Simulation summary

[r2SCAN+rVV10] hydroxylated α-cristobalite SiO2(101) (single silanols, 4.9 OH/nm²), Mo atom (bonded to O and 4 Cl, and to O of the surface) of intact adsorbed MoOCl4, adsorbed at an areal density of 0.61/nm²: r(Mo-O) = 1.65 Å, shortest Mo-Cl bond distance = 2.29 Å, Mo-Cl bond length (max) = 2.34 Å, d(Mo–O_surf) = 2.47 Å, Δz above the uppermost heavy atom of the adsorbate-free surface = 2.0 Å